Calculated properties

harmonic transition-state theory on rev-vdW-DF2 gives the reaction SiI* + H* → HI* + Si* on Si-terminated NiSi2(111) (remark: this method missed its lab check on barriers) a log10 of the forward rate constant in s⁻¹ (200 °C, per site at unit coverages) of 2.9, a log10 of the forward rate constant in s⁻¹ (300 °C, per site at unit coverages) of 4.6, a log10 of the forward rate constant in s⁻¹ (400 °C, per site at unit coverages) of 5.8 and a log10 of the backward rate constant in s⁻¹ (300 °C, per site at unit coverages) of 12.3.
harmonic transition-state theory on r2SCAN+rVV10//rev-vdW-DF2 gives the reaction Ir(Me-amd)(CO)2* + H* → Ir(CO)2* + HMe-amd* on Ir(111) (HMe-amd: N,N'-dimethylacetamidine, Me-amd: N,N'-dimethylacetamidinate) (remark: the same calculation in rev-vdW-DF2 missed its lab check on barriers; DFT didn't follow the whole path) a log10 of the forward rate constant in s⁻¹ (200 °C, per site at unit coverages) of -2.1, a log10 of the forward rate constant in s⁻¹ (300 °C, per site at unit coverages) of -0.1, a log10 of the forward rate constant in s⁻¹ (400 °C, per site at unit coverages) of 1.3 and a log10 of the backward rate constant in s⁻¹ (300 °C, per site at unit coverages) of 3.5.
harmonic transition-state theory on RPBE//rev-vdW-DF2 predicts that the reaction BBB* → B2* + B* on Mo(110) (remark: a much lower path may exist) has a log10 of the forward rate constant in s⁻¹ (200 °C) of 0.3, a log10 of the forward rate constant in s⁻¹ (300 °C) of 2.5, a log10 of the forward rate constant in s⁻¹ (400 °C) of 4.1 and a log10 of the backward rate constant in s⁻¹ (300 °C, per site at unit coverages) of 8.3.
harmonic transition-state theory on rev-vdW-DF2 gives the reaction HCN* → CN* + H* on Rh(111) (remark: this method missed its lab check on barriers) a log10 of the forward rate constant in s⁻¹ (200 °C) of 6.1, a log10 of the forward rate constant in s⁻¹ (300 °C) of 7.5, a log10 of the forward rate constant in s⁻¹ (400 °C) of 8.5, a log10 of the backward rate constant in s⁻¹ (300 °C, per site at unit coverages) of 6.1 and a log10 of the reaction probability per collision from the gas (300 °C) of 0.0.
harmonic transition-state theory on RPBE//rev-vdW-DF2 gives the bond-breaking step that turns adsorbed CH2CC into adsorbed CHCC plus hydrogen adatom on Ni/Si-terminated NiSi(111) a log10 of the forward rate constant in s⁻¹ (200 °C) of 4.4, a log10 of the forward rate constant in s⁻¹ (300 °C) of 5.9, a log10 of the forward rate constant in s⁻¹ (400 °C) of 7.0 and a log10 of the backward rate constant in s⁻¹ (300 °C, per site at unit coverages) of 3.3.
harmonic transition-state theory on rev-vdW-DF2 predicts that scission of surface-bound AlH2(CH2CHCH2) into surface-bound AlH2 and CH2CHCH2 on the Al/Ni termination of NiAl(110) (remark: this method missed its lab check on barriers) has a log10 of the forward rate constant in s⁻¹ (200 °C) of 6.5, a log10 of the forward rate constant in s⁻¹ (300 °C) of 7.4, a log10 of the forward rate constant in s⁻¹ (400 °C) of 8.1, a log10 of the backward rate constant in s⁻¹ (300 °C, per site at unit coverages) of 9.8 and a log10 of the reaction probability per collision from the gas (300 °C) of 0.0.
harmonic transition-state theory on optB88-vdW//rev-vdW-DF2 gives the reaction Al(CH3)3* → Al(CH3)2* + CH3* on Al-terminated RuAl(100) precovered with 2.5 acac per nm² (1.61 nm² cell, acac: acetylacetonate) (remark: the same calculation in rev-vdW-DF2 missed its lab check on clean surfaces' barriers; may be too fast, as any rise to the separated fragments isn't counted) a log10 of the forward rate constant in s⁻¹ (200 °C) of -4.7, a log10 of the forward rate constant in s⁻¹ (300 °C) of -1.8, a log10 of the forward rate constant in s⁻¹ (400 °C) of 0.3 and a log10 of the reaction probability per collision from the gas (300 °C, if the layer doesn't block it) of -5.8.
harmonic transition-state theory on r2SCAN+rVV10//rev-vdW-DF2 predicts that the reaction HCN* → CH* + N* on Si-terminated tetragonal MoSi2(112) (remark: the same calculation in rev-vdW-DF2 missed its lab check on barriers; the surface itself rearranges) has a log10 of the forward rate constant in s⁻¹ (200 °C) of 1.9, a log10 of the forward rate constant in s⁻¹ (300 °C) of 3.9, a log10 of the forward rate constant in s⁻¹ (400 °C) of 5.3, a log10 of the backward rate constant in s⁻¹ (300 °C, per site at unit coverages) of -4.9 and a log10 of the reaction probability per collision from the gas (300 °C) of 0.0.
harmonic transition-state theory on optB88-vdW//rev-vdW-DF2 predicts that the reaction Al(C2H5)(Cp)* → Al(Cp)* + C2H5* on Al-terminated θ-CuAl2(001) (remark: the same calculation in rev-vdW-DF2 missed its lab check on barriers; a bond is so stretched that an adsorbate may be little more than its pieces; the path may not begin at the reactant's pose) has a log10 of the forward rate constant in s⁻¹ (200 °C) of 7.7, a log10 of the forward rate constant in s⁻¹ (300 °C) of 8.4 and a log10 of the forward rate constant in s⁻¹ (400 °C) of 8.9.
harmonic transition-state theory on r2SCAN+rVV10//rev-vdW-DF2 gives the reaction ring-C6* → chain-C6* on Al/Ir-terminated IrAl(110) (chain-C6: a chain of bare carbon atoms, ring-C6: a ring of bare carbon atoms) (remark: the same calculation in rev-vdW-DF2 missed its lab check on barriers) a log10 of the forward rate constant in s⁻¹ (200 °C) of 7.6, a log10 of the forward rate constant in s⁻¹ (300 °C) of 8.6, a log10 of the forward rate constant in s⁻¹ (400 °C) of 9.3 and a log10 of the backward rate constant in s⁻¹ (300 °C) of -2.5.
harmonic transition-state theory on RPBE//rev-vdW-DF2 predicts that the reaction HCl* → Cl* + H* on Co(0001) (remark: the path may rise further; only an estimate, as no saddle converged; the reactant is unbound in this method, so this means little) has a log10 of the forward rate constant in s⁻¹ (200 °C) of 9.2, a log10 of the forward rate constant in s⁻¹ (300 °C) of 9.6 and a log10 of the forward rate constant in s⁻¹ (400 °C) of 9.9.
harmonic transition-state theory on RPBE//rev-vdW-DF2 predicts that the surface reaction CCN* → C2* + N* on the Al-terminated γ-TiAl(110) surface has a log10 of the forward rate constant in s⁻¹ (200 °C) of 7.4, a log10 of the forward rate constant in s⁻¹ (300 °C) of 8.4, a log10 of the forward rate constant in s⁻¹ (400 °C) of 9.2 and a log10 of the backward rate constant in s⁻¹ (300 °C, per site at unit coverages) of 1.9.
harmonic transition-state theory on r2SCAN+rVV10//rev-vdW-DF2 predicts that the reaction Mo(cyclo[CCHCHCHCHCH])* → Mo* + cyclo[CCHCHCHCHCH]* on Mo/N-terminated β-Mo2N(001) (remark: the same calculation in rev-vdW-DF2 missed its lab check on barriers) has a log10 of the forward rate constant in s⁻¹ (200 °C) of 3.9, a log10 of the forward rate constant in s⁻¹ (300 °C) of 5.5, a log10 of the forward rate constant in s⁻¹ (400 °C) of 6.6 and a log10 of the backward rate constant in s⁻¹ (300 °C, per site at unit coverages) of 8.0.
harmonic transition-state theory on optB88-vdW//rev-vdW-DF2 gives adsorbed SiH4 + adsorbed F → adsorbed SiH3 + adsorbed HF on Si-terminated tetragonal WSi2(112) (remark: the same calculation in rev-vdW-DF2 missed its lab check on barriers) a log10 of the forward rate constant in s⁻¹ (200 °C, per site at unit coverages) of -9.9, a log10 of the forward rate constant in s⁻¹ (300 °C, per site at unit coverages) of -6.2, a log10 of the forward rate constant in s⁻¹ (400 °C, per site at unit coverages) of -3.6 and a log10 of the backward rate constant in s⁻¹ (300 °C, per site at unit coverages) of 2.8.
harmonic transition-state theory on rev-vdW-DF2 predicts that the reaction Si(CH3)2(N(C(CH3)(NCH(CH3)2))(CH(CH3)2))* → iPr-amd* + Si(CH3)2* on Cu(111) (iPr-amd: N,N'-diisopropylacetamidinate) (remark: this method missed its lab check on barriers) has a log10 of the forward rate constant in s⁻¹ (200 °C) of 6.1, a log10 of the forward rate constant in s⁻¹ (300 °C) of 7.3, a log10 of the forward rate constant in s⁻¹ (400 °C) of 8.1 and a log10 of the backward rate constant in s⁻¹ (300 °C, per site at unit coverages) of 7.8.
harmonic transition-state theory on rev-vdW-DF2 gives NH2(a) → NH(a) + H(a) on the W(110) facet (remark: this method missed its lab check on barriers) a log10 of the forward rate constant in s⁻¹ (200 °C) of 9.0, a log10 of the forward rate constant in s⁻¹ (300 °C) of 9.8, a log10 of the forward rate constant in s⁻¹ (400 °C) of 10.3 and a log10 of the backward rate constant in s⁻¹ (300 °C, per site at unit coverages) of 0.0.